Computed values

formula & system & functional & remark & result \\
\hline
dicobalt hexacarbonyl tert-butylacetylene adsorbed on bare α-quartz SiO2(0001), closed by siloxane bridges & molecularly adsorbed at 0.70 per nm² & RPBE-D3//r2SCAN+rVV10 & not checked against measurements & adsorption energy, defined as E(adsorbate/surface) − E(surface) − E(free adsorbate) -0.75 eV \\
the reaction O2* → 2 O* on Ir(111) precovered with 9.7 O per nm² & 1.03 nm² cell & harmonic transition-state theory on r2SCAN+rVV10//rev-vdW-DF2 & the same calculation in rev-vdW-DF2 missed its lab check on clean surfaces' barriers; the barrier may be too high, as the path starts above the reactants' lowest state; the layer rearranges into a higher form than its reference, and a lower one may exist; the search may have missed a lower arrangement of the layer & log10 k_b (s⁻¹ per site, unit coverages) at 300 °C -2.4 \\